DFT results

| crystal | symmetry | system | functional | remark | result |
|---|---|---|---|---|---|
| Zr on Mo's site in free-standing monolayer 2H-MoS2 | - | - | rev-vdW-DF2 | not checked against measurements | formation energy when neutral (from hcp Zr and bcc Mo) -0.19 eV |
| α-Al2O3 | R-3c, rhombohedral | Os incorporated on the Al sublattice, net spin 2 μB at charge +1 and 1 μB at charge 0 | r2SCAN | this method missed its lab check | transition level above valence band (+1/0) 2.85 eV; transition level below conduction band (+1/0) 4.30 eV |
| the gas-phase dissociation ZrCl(OEt) → ZrCl + OEt | - | - | CCSD(T)//ωB97X-D3(BJ) | not checked against measurements; a ground state's spin is unsure; a structure keeps a stray imaginary mode | bond dissociation energy at 0 K 5.45 eV |
| reaction GeCl2(NH2)⁺(g) → GeCl(NH2)⁺(g) + Cl(g) | - | - | ωB97M-V//ωB97X-D3(BJ) | not checked against measurements | dissociation energy at 0 K 3.73 eV |
| gaseous AlMeI2 | - | name: diiodo(methyl)aluminium | ωB97X-D3(BJ) | - | zero-point energy 1.030 eV; highest harmonic wavenumber 3156 cm-1 |
| amorphous indium zinc oxide with an atomic In:Zn ratio of 1:5 | - | Zn atom (bonded to 4 O; 3.95 Å from the defect) at an O vacancy holding one H (charge -1; as H on metal; the missing O was bonded to 4 Zn; nearest metals Zn at 1.8 Å, Zn at 1.9 Å, Zn at 2.2 Å, Zn at 2.8 Å and Zn at 3.4 Å) | HSE06 on r²SCAN geometries | such values missed their lab check; a learned potential made the glass; it may ionize in a larger cell; metals trap two of the electrons, and in HSE06 such forms are almost never as stable as charge +1 | quadrupole coupling C_Q of ⁶⁷Zn -20.2 MHz |
| Al | Fm-3m | Al vacancy at the coherent twin boundary on (111), relative to its site in the bulk | r²SCAN (VASP) | not checked against measurements | site energy (0.0 Å from the fault's middle, in hexagonal stacking) 0.038 eV; site energy (2.3 Å from the fault's middle, in cubic stacking) -0.050 eV; site energy (4.6 Å from the fault's middle, in cubic stacking) 0.012 eV; site energy (6.9 Å from the fault's middle, in cubic stacking) 0.002 eV |
| otherwise H-covered Si(110) | - | band of the antisymmetric stretch of H bonded to Ge and Si (one mode per cell) at the reacting site after the step GeH3* → GeH* + H2(g) (at two bonded surface atoms (Si-GeH3 and Si-H)), 1.3 nm² cell | PBEsol | not checked against measurements; the product may have lower forms | infrared intensity (per cell, field normal to the surface) 24 km/mol |
| one additional H atom incorporated in an amorphous W2N matrix | - | in one cell, at the highest saddle of the easiest endless path, with nearby atoms W 1.77, W 1.90, W 1.91, W 2.24 Å away, without zero-point energy | PBEsol on rescaled r²SCAN geometries | not checked against measurements; for H in metallic glasses such barriers are mostly above the measured ones; a learned potential made the glass | activation energy of permeation (per atom, from H2 gas) 0.52 eV; activation energy of diffusion 1.03 eV |
| one Cu atom on free-standing pristine graphene | - | where it lands | r²SCAN+rVV10 | this method missed its lab check | distance from the sheet's mid-plane 2.08 Å |
| asymmetric 26.5° grain boundary (7 -12 4)/(-13 -6 2) (Σ19) in fcc Ir | - | - | RPBE | not checked against measurements | grain boundary energy 1.91 J/m² |
| ferroelectric orthorhombic HfO2 | - | Si incorporated on the Hf sublattice, with the pure elements as reservoirs | r²SCAN with HSE06 band edges | not checked against measurements | formation energy with Fermi level in mid gap 4.85 eV; most stable charge with Fermi level in mid gap 0.00 e |
| gas-phase dissociative electron attachment e⁻ + GeMe3(OMe) → GeMe3⁻ + OCH3 | - | - | PBE0-D3(BJ)//ωB97X-D3(BJ) | not checked against measurements | thermochemical threshold energy at 0 K 2.69 eV |
| monoclinic HfO2, space group P21/c, with Sn substituted on 25% of the cation sublattice | - | stress-free, one quasi-random Hf24Sn8O64 cell | r²SCAN+rVV10 | - | density 9.385 g/cm³; effective polar phonon frequency 320 cm-1 |
| amorphous In-Ga-Zn-O (In:Ga:Zn = 1:1:4) | - | Zn atom (bonded to 5 O; to 4 O without the defect; 3.77 Å from the defect) at interstitial H (charge -1; as H on metal; nearest metals Ga at 1.5 Å, Ga at 2.3 Å, Zn at 2.5 Å, Zn at 3.0 Å and Ga at 3.1 Å) | HSE06 on r²SCAN geometries | such values missed their lab check; a learned potential made the glass; usually not the lowest form at this charge | quadrupole coupling C_Q of ⁶⁷Zn 16.5 MHz |
| gas-phase dissociative ionization e⁻ + TeH(vinyl) → TeH + C2H3⁺ + 2 e⁻ | - | - | B2GP-PLYP-D3(BJ)//ωB97X-D3(BJ) | not checked against measurements | thermochemical threshold energy at 0 K 11.15 eV |
| gas-phase ion-pair formation e⁻ + ZrMeF3 → ZrF3⁺ + CH3⁻ + e⁻ | - | - | PBE0-D3(BJ)//ωB97X-D3(BJ) | not checked against measurements | thermochemical threshold energy at 0 K 11.08 eV |
| dried non-crystalline SiO2 with strained, surface-exposed Si and free OH at an areal density of 1.4 nm⁻² | - | C atom (bonded to 2 H, C and S) of intact adsorbed BuSH, coverage 0.69 per nm² | HSE06 ΔSCF on r²SCAN+rVV10 geometries | its lab check passed, but had no case like this; one small patch, and a learned potential made the glass; the surface is metastable, as it has a lower form | core-level C 1s binding energy (from the vacuum level of the adsorbate-free surface, calibrated to one measured line) 292.23 eV |
| vacancy-compensated Sr-doped ZrO2 (monoclinic, P21/c) with 3.12% Sr on cation sites and 1.56% vacancies on O sites | - | clamped to the polar phase's (111) plane at +1% biaxial strain, in its own lowest orientation, one quasi-random Zr31SrO63 cell | r²SCAN+rVV10 | - | density 6.031 g/cm³; effective polar phonon frequency 334 cm-1 |
| Rh(211) surface reaction CpH_ads → Cp_ads + H_ads | - | - | rev-vdW-DF2 | - | C-H distance in the transition state (breaking bond) 1.54 Å; magnitude of the transition state's imaginary frequency (rigid slab) 817 cm-1; net Bader charge on the adsorbate in the transition state -0.09 e; zero-point correction to the forward barrier -0.15 eV |
| gas-phase dissociative ionization e⁻ + pyrimidine → C4H3N2⁺ (SMILES [c]1cncnc1) + H + 2 e⁻ | - | - | B2GP-PLYP-D3(BJ)//ωB97X-D3(BJ) | this method's mean absolute error is over its lab check's limit | thermochemical threshold energy at 0 K 13.65 eV |
| bare C54-TiSi2(001) slab | - | reaction MoO2Cl2 → MoO2Cl* + Cl* at a full inhibitor layer of pyridine (bound by pyridine → C5H4N* + H*; 3.8 per nm²), less one molecule per cell,, 1.57 nm² cell | optB88-vdW//r²SCAN+rVV10 | not checked against measurements; other bonds change too; the slab has a lower form | reaction energy (from the separated reactants to the adsorbed products) -4.63 eV |
| FSG (SiOF) with 7 at.% F (modeled as Si36F8O68) | - | one H2 molecule | transition-state theory on PBE0-D3(BJ) on r²SCAN+rVV10 geometries | not checked against measurements; the glass is a bond-switching model; uncertain by an order of magnitude or more; a real film may be far more permeable | log10 of the permeability in mol/(m s Pa) (dilute gas, 25 °C, median over 5 cells) -17.2; log10 of the permeability in mol/(m s Pa) (dilute gas, 200 °C, median over 5 cells) -15.5; log10 of the permeability in mol/(m s Pa) (dilute gas, 400 °C, median over 5 cells) -14.6; log10 of the permeability in mol/(m s Pa) (dilute gas, 900 °C, median over 5 cells) -13.6 |
| Cu | Fm-3m | free-standing 2.32 nm thick (100) film, 13 atomic layers, 300 K, current along [011], by projection on atomic spheres | r2SCAN | - | share of the ballistic conductance (layer 7 from the top) 7.8 % |
| Pd3Li2B | P4332, cubic | r2SCAN structure | r²SCAN + Boltzmann transport with a constant relaxation time | this method missed its lab check on Hall coefficients for a constant mean free path | ordinary weak-field Hall coefficient at 295 K (negative if electron-like) -17.3 ×10⁻¹⁰ m³/C |
| gas-phase dissociative electron attachment e⁻ + ZnCl(OEt) → Zn(OEt) + Cl⁻ | - | - | r²SCAN-D4//ωB97X-D3(BJ) | not checked against measurements | thermochemical threshold energy at 0 K 0.87 eV |
| Al3Zr | I4/mmm | Ti on Al's site, the 4e Al site, D023 structure | RPBE | not checked against measurements | formation energy relative to that of Ti's most stable site (extreme Al-rich limit, where a native defect costs no energy) 2.59 eV; formation energy relative to that of Ti's most stable site (extreme Zr-rich limit, where a native defect costs no energy) 0.00 eV; formation energy relative to that of Ti's most stable site (chemical potentials midway between their two extremes) 0.96 eV |
| elementary step CH3CH2OH* + Br* → CH3CH2O* + HBr* on W(110) | - | - | r²SCAN+rVV10//rev-vdW-DF2 | not checked against measurements | reaction energy (each species adsorbed separately) 1.08 eV |
| Si-doped t-ZrO2 (P42/nmc, 6.25% Si on cation sites) | - | clamped to the polar phase's (001) plane at -1% biaxial strain, in its own lowest orientation, one quasi-random Zr30Si2O64 cell | LDA | not checked against measurements; the tetragonal cell is distorted, and is tetragonal only on average | shortest edge of the pseudocubic cell 4.954 Å; middle edge of the pseudocubic cell 5.027 Å; longest edge of the pseudocubic cell 5.184 Å |
| gas-phase reaction Te(OiPr)2 + NH3 → Te(NH2)(OiPr) + iPrOH | - | - | PBE0-D3(BJ) | - | magnitude of the transition state's imaginary frequency 213 cm-1; N-H distance in the transition state (breaking bond) 1.504 Å; Te-O distance in the transition state (breaking bond) 2.218 Å; O-H distance in the transition state (forming bond) 1.056 Å; Te-N distance in the transition state (forming bond) 2.218 Å |
| gas-phase dissociative electron attachment e⁻ + Si(nPr)Cl → Si(nPr) + Cl⁻ | - | - | r²SCAN-D4//ωB97X-D3(BJ) | not checked against measurements | thermochemical threshold energy at 0 K 0.92 eV |
| ZnGaInO4 | P2/m, monoclinic | Sn–vacancy defect pair (Sn_In–Vac_Ga), with its cations ordered, in its lowest form at each charge | DD-r²SCAN | not checked against measurements | relaxation volume (charge -2, Fermi level at the valence band top) 2.2 Å³; relaxation volume (charge -2, Fermi level at the conduction band bottom) -5.2 Å³; slope of the formation energy with tensile biaxial strain in the (001) plane (charge -2, Fermi level at the valence band top) -166 meV/%; slope of the formation energy with tensile strain under uniaxial stress along [100] (charge -2, Fermi level at the valence band top) -16 meV/% |